Calculated properties

PET-OMAD-S (machine-learned potential) gives Sn$_2$ZnS$_3$ (P$\bar{3}$m1) an elastic tensor component C$_{44}$ of 32.37 GPa, a Poisson's ratio ν$_H$ in the Hill approximation of 0.342, a longitudinal wave velocity of the polycrystalline aggregate of 4.333 km/s, a polycrystalline shear wave velocity of 2.123 km/s and a Debye temperature Θ$_D$ from the average sound velocity of 258.5 K.